Computed values

DFT (r2SCAN) run on C₁₄H₈O₂ (P2₁/c), under 1 GPa pressure finished: computed smallest direct gap = 2.264 eV
ωB97X run on Al₂Tl₂Li₄Se₃S₅ (P1) finished: computed smallest direct gap = 7.183 eV
hybrid DFT (HSE06) run on Ag₂ClI (P3m1), uniaxial strain ∥ [112̄0]: +0.5% finished: computed smallest direct gap = 1.654 eV
hybrid DFT (HSE06) run on Zn₆CdSe₇ (R3m), under biaxial strain of +1.5% in the (0001) plane, other dimensions fixed finished: computed smallest direct gap = 1.858 eV, hole mass (harmonic mean over directions) = 0.441 m_e, energy relative to the unstrained cell = 4.582 meV/atom, mean in-plane stress, positive in tension = 1.980 GPa